DFT results

| formula | space group | case | theory | result |
|---|---|---|---|---|
| Zr4C3Br2 | P-3m1, No. 164 | - | r2SCAN, from the optical spectrum | Drude plasma frequency 2.78 eV |
| ZnAlAsSe | R3m | temperature: 300 | r2SCAN+rVV10 | LTC in the direction of easiest heat flow at room temperature from the phonon Boltzmann equation at the r2SCAN level 20.10 W/m-K; κL (avg., isotopically pure, 300 K, r2SCAN-BTE) 19.82 W/m-K; four-phonon scattering rate of heat-carrying phonons normalized to their total rate at room temperature (Boltzmann equation, r2SCAN functional) 13.2 %; r2SCAN BTE mean free path Λ50 at 50% thermal conductivity accumulation at room temperature 88.8 nm; aa component of the lattice thermal conductivity tensor at room temperature (BTE with r2SCAN force constants) 20.10 W/m-K; lattice thermal conductivity along the b axis at room temperature (BTE, r2SCAN) 20.10 W/m-K |
| ZnGa2SnN4 | Pc, No. 7 | - | r2SCANh | high-frequency dielectric constant 5.72; lowest zone-centre optical mode frequency 113 cm⁻¹; ω_max(Γ) with LO–TO splitting 729 cm⁻¹ |
| CaBe2Ge2 | P4/nmm, No. 129 | - | DFT (r2SCAN) | shear modulus 57 GPa; Young's modulus E 139 GPa |